Simulation summary

r²SCAN gives a carbon dopant on a phosphorus site next to a carbon dopant on a phosphorus site in ZB InP (charge +2, Cs symmetry, local vibrational mode: the 4th highest of 5, in a phonon gap) (remark: its lab check passed, but had no case like this) a harmonic isotopic shift Δν of the doubly labelled ¹³C₂ defect relative to the ¹²C₂ defect of -7.3 cm⁻¹. r²SCAN gives manganese diffusing interstitially in α-Al2O3 [R-3c] (path: the lowest for long-range travel within one plane, charge +1) (remark: a change of spin could lower the barrier; not checked against measurements) a migration barrier of 2.73 eV. RPBE//r2SCAN+rVV10 predicts that the ligand transfer O* + SOBr2 → O-SOBr* + Br*, which hands Br to a top Zn atom (originally bonded to 3 O) on ZnO(10-10) (wurtzite, P6_3mc, bare surface) (1.34 nm² cell) (remark: not checked against measurements) has a reaction energy relative to the separated reactants, at the most favorable site found of -1.80 eV. ωB97X-D3(BJ) predicts that the gas-phase ligand exchange Cu(iPr-amd) + Al(C2H5)3 → Cu(C2H5) + Al(iPr-amd)(C2H5)2 (iPr-amd: N,N'-diisopropylacetamidinate) has a d(Cu–C) of the new bond in the first product of 1.92 angstrom, a first-product Mayer bond order for the newly created Cu–C bond of 1.09, a Hirshfeld charge of Cu in the first product of 0.26 e, a newly formed Al–N bond distance in product 2 of 1.94 angstrom, a MBO of the newly formed Al–N bond in product 2 of 1.33 and a q_Hirshfeld(Al) in product 2 of 0.46 e. rev-vdW-DF2//r2SCAN+rVV10 predicts that the reaction NH3(g) + C2H5* → NH2* + C2H6(g) (exchange with a surface group; the molecule's H atom bonds to the surface group's C atom, and the rest of the molecule stays on the surface) at a surface In atom on otherwise bare InN(11-20) (a neighbouring N bears H, 1.40 nm² cell) (remark: not checked against measurements; the barrier may be largely the molecule's release from another site) has a barrier height referenced to the adsorbed state of 1.71 eV, a transition-state energy relative to the separated reactants of 0.21 eV and an energy barrier of the reverse surface reaction, from adsorbed products of 0.42 eV. RPBE on r2SCAN geometries gives Re migration by the vacancy mechanism in Ru2Al3 [I4/mmm] (on Al's site, paired with a vacancy of Al) (remark: not checked against measurements) an Eb(solute–vacancy), with Eb > 0 for attraction of 0.38 eV. rev-vdW-DF2 gives Ni(iPr-amd) adsorbed on Al-terminated Ni2Al3(10-11) (iPr-amd: N,N'-diisopropylacetamidinate) (remark: this method missed its lab check) an E_f (vs. Ni(s), CH4(g), NH3(g), H2(g)) of 4.31 eV. r2SCAN+rVV10 on r2SCAN geometries predicts that one impact of a neutral 25 eV Ar atom on OH/H co-terminated Si(100)-(2×1), one of each per dimer, OH aligned on one side of the row (incident along the normal, aimed at a point 0.1 Å from the highest Si atom, on a line that passes 0.97 Å from H 2.0 Å above the top and 0.73 Å from O 1.5 Å above the top, slab at 0 K, at the moment of the greatest force on the projectile) (remark: not checked against measurements; one trajectory, not a mean) has a potential energy U, with U = 0 for the slab at rest and the projectile infinitely far away of 7.03 eV. RPBE//r2SCAN+rVV10 predicts that the ligand transfer F* + TiCl4 → Cl* + TiFCl3, which hands Cl to a top Mg atom (originally bonded to 5 F) on MgF2(110) facet (1.58 nm² cell) (remark: not checked against measurements; the ligand ends on another atom) has a reaction energy at infinite separation of both reactants and products of 0.28 eV. harmonic transition-state theory on rev-vdW-DF2 gives the surface reaction SiBr2N(CH3)2_ads → SiBrN(CH3)2_ads + Br_ads on C54-type TiSi2(131) terminated by both Si and Ti atoms (axis convention a < b < c) (remark: this method missed its lab check on barriers; a pose with a barely broken bond is lower; the path may not begin at the reactant's pose) a log10 of the reverse rate constant in s⁻¹ at 300 °C, per site at unit coverages of 6.8. r²SCAN gives Ar trapped at a vacancy of Ru in RuSi [Pm-3m] (Ar next to 8 Si and 6 Ru) a nearest Ar–Si separation of 2.67 angstrom, a nearest Ar–Ru separation of 2.99 angstrom and an Ar offset from the closest perfect-lattice Ru position (a vacancy) of 0.00 angstrom. r2SCAN+rVV10 predicts that a top Mn atom (originally bonded to 5 Cl) carrying 1 Br (the surface has 1 Cl fewer) on MnCl2(10-14) facet (1.58 nm² cell) has a Bader charge of the Mn atom of 1.39 e, an outward displacement Δz of the manganese atom of 0.02 angstrom, a shortest surface bond of the Mn atom of 2.40 angstrom and a CN of Mn to the surface (remaining bonds, excluding ligands) of 4. optB88-vdW//rev-vdW-DF2 predicts that the surface reaction CH4(ads) → CH3(ads) + H(ads) on Al/Co-terminated CoAl(110) initially covered with Al(CH3) at 6.6 per nm² (0.91 nm² cell) (remark: the same calculation in rev-vdW-DF2 missed its lab check on clean surfaces' barriers; the barrier may be too high, as the path starts above the reactants' lowest state) has a transition-state energy relative to the adsorbed reactant of 1.46 eV, a TS energy vs. gas-phase reactant of 1.32 eV and a coverage-induced shift of the transition-state energy from its clean-surface value, both relative to the gas phase of 0.76 eV. LAK on r2SCAN geometries gives a Zn atom (bonded to 4 O; 3.74 Å from the defect) at an O vacancy (charge +2; the missing O was bonded to 1 In, 1 Ga and 1 Zn; nearest metals Ga at 2.2 Å, In at 2.5 Å, Zn at 2.6 Å, In at 3.1 Å and Ga at 3.5 Å) in amorphous In-Ga-Zn-O (In:Ga:Zn = 3:2:1) (remark: such values missed their lab check; a learned potential made the glass) an electric quadrupole interaction constant C_Q(⁶⁷Zn) of -25.3 MHz. RPBE on rescaled r2SCAN geometries gives a self-supporting film (orientation (110), thickness 0.88 nm) of Os2Al3 [I4/mmm] (4 atomic layers, 300 K, current along [1-1-1]) (remark: not checked against measurements) a G_ball/W of 6.09 G₀/nm, a ballistic conductance per unit cross-sectional area of 0.530 ×10¹⁵ S/m², a ballistic conductance per unit area normalised by its bulk value of 1.77 and an electrical conductivity normalized to the bulk value for the same constant relaxation time of 1.34. r2SCAN+rVV10 predicts that a loss peak (mostly the antisymmetric C-H stretch of CH3 bonded to N; the higher in wavenumber of 2 such) in the infrared difference spectrum (after less before, reacting groups only, field normal to the surface, 20 cm-1 line width) of the step N-Hf(NH2)(NMe2)2* + NH3 → N-Hf(NH2)2(NMe2)* + HNMe2 (earlier: Hf(NMe2)4 binds at N-H and loses NMe2 as HNMe2, then NH3 replaces the grafted group's NMe2 with NH2, releasing HNMe2) on (0001)-oriented β-Si3N4 with 6.0 NH2 and 6.0 NH surface species per nm² (1.5 nm² cell) (remark: not checked against measurements; the product may have lower forms) has an IR intensity loss per cell (equivalent single line of the same peak height) of 3.9 km/mol. rev-vdW-DF2//r2SCAN+rVV10 gives the reaction (O)2BCl* + H2O → (O)2B(OH)* + HCl (co-reactant's ligand exchange; following O-H* + BCl3 → O-BCl2* + HCl and then O-H* + O-BCl2* → (O)2BCl* + HCl; the grafted B is bonded to two O of the surface) on amorphous SiO2 with 4.1 OH per nm² (1.45 nm² cell) (remark: not checked against measurements; one patch of a glass that a learned potential made) an energy of adsorption of the unreacted species (exothermic taken as negative) of -0.43 eV, an energy of reaction ΔEr (reactants and products both separated) of -0.40 eV, a final-state energy with the by-product desorbed, referenced to the isolated reactants (best site found) of -0.72 eV, a relative energy of the adsorbed product state before desorption (separated reactants = 0) of -0.69 eV and a desorption energy of the gas-phase product of 0.30 eV. G0W0@ωB97X-D3(BJ)//ωB97X-D3(BJ) gives gaseous V(NH2)3 (name: triamidovanadium) (remark: not checked against measurements) a vertical ionization energy from occupied level 1 (counted from the HOMO, degenerate levels as one) of 7.9 eV, a vertical ionization energy from occupied level 2 (counted from the HOMO, degenerate levels as one) of 8.0 eV, a vertical ionization energy from occupied level 3 (counted from the HOMO, degenerate levels as one) of 9.0 eV, a vertical ionization energy from occupied level 4 (counted from the HOMO, degenerate levels as one) of 9.1 eV, a vertical ionization energy from occupied level 5 (counted from the HOMO, degenerate levels as one) of 9.4 eV and a vertical ionization energy from occupied level 6 (counted from the HOMO, degenerate levels as one) of 9.7 eV. PBEsol + Kubo-Greenwood predicts that randomly distributed O interstitials in Ni3Al [Pm-3m] (5.8 per 100 lattice sites, begun with parallel moments, atoms at rest, averaged over directions, two spin channels in parallel) (remark: not checked against measurements; spin mixing could raise it; any ferromagnetism of this host is weak, and may not be real) has a residual electrical resistivity of 121 μΩ-cm and a ratio of residual resistivity ρ0 to defect content of 21 μΩ cm per % of sites. PBEsol predicts that a cluster of 4 Mn atoms on the bare ZrN(100) surface (unreacted with the surface) (remark: the same calculation in r2SCAN+rVV10 missed its lab check) has an E_upright/heaped − E_flat of 0.17 eV. B3LYP-D4/C-PCM gives the Si(OSiH3)2(OH)-OH cluster (model for SiO2) at the second transition state of aqueous Si-O bond cleavage by acid hydrolysis with H3O⁺ (3 further explicit waters, etchant at 1 mol/L, associative path; at this point: Si-O breaks) a silicon–oxygen separation along the bond to the leaving group of 2.317 angstrom and an imaginary frequency (absolute value) of 152 cm⁻¹. RPBE on rescaled r2SCAN geometries gives the Pt-H pair (Pt on Ni's site and interstitial H) in NiSi [Pnma] (MnP type structure, 96-site supercell) (remark: not checked against measurements; only an order of magnitude, with no vibrational entropy) a log₁₀ K_pair at 100 °C (dilute-limit equilibrium ratio of pair concentration to the product of isolated-solute concentrations, all per host atom) of 0.9 and a log₁₀ K_pair at 400 °C (dilute-limit equilibrium ratio of pair concentration to the product of isolated-solute concentrations, all per host atom) of 0.9. r²SCAN predicts that IrSi [Pnma] (MnP-type structure, axes b < a < c, in shear on (101) along [010], other stresses relaxed) (remark: not checked against measurements; in r2SCAN an instability sets in before the peak) has an engineering shear strain at peak shear stress of 17.5 %. transition-state theory on HSE06-D3(BJ)//r2SCAN+rVV10 gives the etch step (*Ge)SiCl3 + Cl(g) → *Ge• + SiCl4(g) (Cl• breaking the last Si-Ge back bond, from the Si side; once the site has reacted with 2 Cl2) on Si0.5Ge0.5(100)-(2×1), with one Cl on each dimer atom (at a site where one Si atom starts bonded to Cl at 2.07, Cl at 2.07, Cl at 2.09, Cl at 2.68, Ge at 2.55 Å, 1.22 nm² cell) (remark: this method missed its lab check on barriers; includes the strain of a crowded layer; one random arrangement of the alloy; semilocal DFT tends to lower or remove radicals' barriers; without the halogen atom's spin-orbit coupling) a lg(r/s⁻¹) per free surface site at 25 °C, starting from the gas at a pressure of 1 Torr of 0.1, a lg(r/s⁻¹) per free surface site at 250 °C, starting from the gas at a pressure of 1 Torr of 1.9 and a lg(r/s⁻¹) per free surface site at 600 °C, starting from the gas at a pressure of 1 Torr of 2.9.